DFT results

Q: What does r2SCAN+rVV10 give for a free-standing (001) film of 7 cation layers cut from brookite (Pbca) TiO2 (indexed on a 9.2 × 5.4 × 5.1 Å cell, bare) (remark: not checked against measurements)?
A: The surface stress f along the 5.44 Å cell axis (f > 0 for tension) is -0.89 N/m, the τ_⊥ (surface stress normal to the 5.44 Å cell edge, tension positive) is -1.31 N/m and the absolute off-diagonal component of the surface stress tensor, with one axis along the 5.44 Å cell edge is 0.02 N/m.